Crystal, Symmetry, Method, Result
Ti4TaC4, I4/m, r²SCAN, "resistivity × MFP, worst axis 18.0 ×10⁻¹⁶ Ω m²"
OsBr6F2, P21/c, r²SCAN+rVV10, formation energy -0.56 eV per atom